Computed values

formula	space group	method	result
Sr2TlNaI6	R3, no. 146	r2SCAN+rVV10	⟨V_Bader⟩(Na) 10.5 Å3; ⟨V_Bader⟩(Tl) 33.6 Å3; ⟨V_Bader⟩(Sr) 20.7 Å3; ⟨V_Bader⟩(I) 57.4 Å3
InZnON	Pmc2_1, no. 26	DFT-r2SCAN	EFG Vzz (Zn) -7.79 ×10²¹ V/m²; quadrupole asymmetry parameter for zinc 0.52; size of the Zn NMR quadrupolar coupling CQ 23.0 MHz; highest Zn NQR frequency 6.58 MHz; EFG Vzz (In) -10.9 ×10²¹ V/m²; quadrupole asymmetry parameter for indium 0.67